First-principles data

## Si(100)-(2×1), with one NH2 and one H on each dimer, and every NH2 on the same side of the row versus amorphous HfO2 with 6.7 OH per nm², initial uptake of MoO2Cl2 with no inhibitor, at 10 Pa precursor
transition-state theory on optB88-vdW//r2SCAN+rVV10 (no better than guessing on published processes) results
remark: r2SCAN+rVV10 missed its lab check on sticking probabilities; first steps on ideal surfaces, not a film's selectivity; one patch of a glass that a learned potential made; this approach missed its lab check on selectivity
decimal logarithm of the uptake rate on nitridated Si relative to that on HfO2 at 250 °C: -0.7
decimal logarithm of the uptake rate on nitridated Si relative to that on HfO2 at 400 °C: -1.2
decimal logarithm of the uptake rate on nitridated Si relative to that on HfO2 at 550 °C: -1.8